First-principles data

- Ge6TeSe2S3 in P1: PBEsol+SOC (remark: doubtful: it includes the strain energy of another functional's geometry) ΔE_mix vs. Cm Ge6TeSe5 and Cm Ge6TeS5 4.694 meV per atom